First-principles data

DFT (r2SCAN) gives Pb$_3$SnS$_3$Se(11$\bar{2}$0) surface [R3m] (thickness t = 4.2 Å) a computed min. direct gap of 1.809 eV. hybrid DFT (HSE06) gives SbVO$_4$ [I4$_1$md] (remark: doubtful) a computed largest energy gap near the Fermi level of 1.700 eV.